Simulation summary

[r²SCAN+rVV10] amorphous HfO2 surface carrying 6.7 × 10¹⁴ OH/cm², band of the bend of OH bonded to two Hf (the 2nd highest in wavenumber of 3 such; one mode per cell) at the reacting site before the step O-H* + SiMe3(NMe2) → O-SiMe3* + HNMe2, slab model with a cell area of 1.2 nm² (remark: such values missed their lab check in r2SCAN+rVV10; one small patch, and a learned potential made the glass): harmonic wavenumber = 769 cm-1, harmonic wavenumber with D in place of H = 590 cm-1
[transition-state theory on HSE06-D3(BJ)//r²SCAN+rVV10 with a CCSD(T) cluster correction] α-cristobalite SiO2(101) surface with 4.9 single silanol groups/nm², reaction O-GeF3* + H2O → O-GeF2(OH)* + HF (co-reactant's ligand exchange; following O-H* + GeF4 → O-GeF3* + HF; the grafted Ge is bonded to one O of the surface), computational cell spanning 1.63 nm^2 (remark: r2SCAN+rVV10 missed its lab check on barriers; a higher saddle may lie on the way; the products lie above the transition state): log10 of the rate of crossing the barrier in s⁻¹ (from the gas at 1 Torr, per free site, 100 °C) = 2.2, log10 of the rate of crossing the barrier in s⁻¹ (from the gas at 1 Torr, per free site, 200 °C) = 1.7, log10 of the rate of crossing the barrier in s⁻¹ (from the gas at 1 Torr, per free site, 300 °C) = 1.4, log10 of the rate of crossing the barrier in s⁻¹ (from the gas at 1 Torr, per free site, 400 °C) = 1.2, log10 of the rate constant of crossing the barrier in s⁻¹ (from the adsorbed state, 100 °C) = 6.7, log10 of the rate constant of crossing the barrier in s⁻¹ (from the adsorbed state, 200 °C) = 7.8
[r²SCAN on HSE06 geometries] sapphire (Al2O3), point defect Hg_Al, charge 0, spin 1/2, about C1 symmetry, nucleus: O with 3 Al at 1.87 to 2.02 Å and 1 Hg at 2.20 Å, with the most spin (remark: in a test radical the isotropic part was over 25% off the all-electron value): isotropic ¹⁷O hyperfine coupling a = -62.2 MHz, axial ¹⁷O hyperfine coupling b (A∥ = a + 2b) = -39.2 MHz